- GaN:P (wurtzite, 8.33% of anion sites substituted), fully relaxed Ga₄₈P₄N₄₄ supercell: HSE06 (remark: not checked against measurements) ε⊥^S (static, E ⊥ c) 9.82, static dielectric tensor component ε33 at fixed strain 11.09
- Rh(acac)(CO)2 adsorbed on Rh(111) precovered with 3.8 CO per nm², 1.57 nm² cell, acac: acetylacetonate: r2SCAN+rVV10//rev-vdW-DF2 (remark: the same calculation in rev-vdW-DF2 missed its lab check on clean surfaces; the slab's lower magnetic state isn't used) adsorption energy E_ads (negative = bound) -4.20 eV, adsorption energy difference from the bare surface (positive if weaker) -0.26 eV
- GaN (wurtzite), Mg content 12.5% and Mo content 4.17% of cation sites, unstressed, one Ga₄₀Mg₆Mo₂N₄₈ SQS, uniform polarity inversion across the flat-layer hexagonal state: r2SCAN+rVV10 anion switching displacement relative to the cations (mean) 1.254 angstrom, effective anion charge averaged over the switching path -3.00 e
- Ti2AlC [P63/mmc], Cl trapped at a vacancy of Al, Cl next to 6 Ti and 6 Al: r2SCAN (remark: rough, from a coarse k-mesh) relaxation volume -0.1 Å³